Computed values

We ran r²SCAN on Ti4VN4 in #87 and found that its absorption of a small sphere in water (400 to 700 nm) is 19 μm²/μm³ and its absorption of a small sphere in water (700 to 1350 nm) is 4.3 μm²/μm³.